Simulation summary

Crystal	Symmetry	Method	Result	experiment
Ba2BiH	R-3m	r2SCAN meta-GGA	theoretical density 5.72 g/cc; E_compound − E_competing phases 219 meV per atom; cohesive energy 2.99 eV per atom	-
AgBaO₂	No. 63	r2SCAN meta-GGA	theoretical density 6.36 g/cc; E_compound − E_competing phases 52 meV per atom; cohesive energy 4.22 eV per atom; total DOS at the Fermi energy 0.16 per eV per atom	-
TcZnCu₂O₆	No. 1	r2SCAN meta-GGA	theoretical density 6.03 g/cc; E_compound − E_competing phases 115 meV per atom; cohesive energy 4.39 eV per atom	-
PaUTi	P-6m2	r2SCAN meta-GGA	theoretical density 14.34 g/cc; E_compound − E_competing phases 31 meV per atom; cohesive energy 5.53 eV per atom; total DOS at the Fermi energy 0.67 per eV per atom	-
GaNi₂OF₅	No. 31	r²SCAN+U	theoretical density 5.05 g/cc; E_compound − E_competing phases 9 meV per atom	-
Co₂Cs₃F₁₀	No. 6	r²SCAN+U	theoretical density 3.39 g/cc; E_compound − E_competing phases 85 meV per atom	-
CrAs	No. 194	r2SCAN meta-GGA	theoretical density 6.31 g/cc; E_compound − E_competing phases -121 meV per atom; cohesive energy 3.58 eV per atom; total DOS at the Fermi energy 0.32 per eV per atom	CrAs (B31 (MnP type), Pnma): density 6.81 g/cm³
Cs3Au(N3)2	P4/nbm	r²SCAN+rVV10	theoretical density 4.65 g/cc; E_compound − E_competing phases 15 meV per atom; cohesive energy 3.75 eV per atom	-